Compound & Case & Theory & Remark & Result \\
\hline
2H-MoSe2 (P63/mmc) with As on 6.25% of the Se sites (2.0×10²¹ cm⁻³) & bulk layered crystal, periodic array of neutral dopants, at the undoped r2SCAN+rVV10 lattice, no spin-orbit coupling & TASK on r²SCAN+rVV10 geometries & not checked against measurements & doping-induced shift of the lowest VBM-derived level -0.530 eV; spectral weight of the lowest sublevel of the split valence band edge 17 %; dopant-induced energy shift of the second-lowest-lying state split from the valence-band edge 0.292 eV; spectral weight of the second-lowest VBM-derived level 80 % \\
P63mc phase of ZnO incorporating 2.6×10²¹ In atoms per cm³ in place of 6.25% of its Zn atoms & non-SOC calculation, ordered array of neutral impurities, host at its undoped r2SCAN lattice constants & LAK on r²SCAN geometries & not checked against measurements & doping-induced shift of the lowest VBM-derived level -0.561 eV; spectral weight of the lowest sublevel of the split valence band edge 8 %; dopant-induced energy shift of the second-lowest-lying state split from the valence-band edge -0.017 eV; spectral weight of the second-lowest VBM-derived level 85 % \\
4H-SiC (P63mc) with Ga on 1.56% of the C sites (7.6×10²⁰ cm⁻³) & periodic array of neutral dopants, site beside 4 Si (hexagonal), at the undoped r2SCAN lattice, site symmetry 3m, no spin-orbit coupling & LAK on r²SCAN geometries & not checked against measurements; another form is close in energy, and other methods may prefer it & shift of the lowest majority-spin VBM-derived level upon doping -0.133 eV; spectral weight of the lowest level of the split valence band edge (majority spin) 79 %; dopant-induced shift ΔE of the second-lowest sublevel of the majority-spin valence-band edge 0.962 eV; majority-spin spectral weight carried by the second-lowest level arising from the splitting of the valence band maximum (VBM) 17 % \\
P-doped 2H-MoSe$_{2}$ (P63/mmc) with 2.08% of Se sites substituted (6.7×10²⁰ cm⁻³) & layered bulk, periodic dopants (q = 0), undoped r2SCAN+rVV10 cell, w/o SOC & r²SCAN on r²SCAN+rVV10 geometries & not checked against measurements & doping-induced shift of the lowest VBM-derived level -0.470 eV; spectral weight of the lowest sublevel of the split valence band edge 13 %; dopant-induced energy shift of the second-lowest-lying state split from the valence-band edge 0.123 eV; spectral weight of the second-lowest VBM-derived level 86 % \\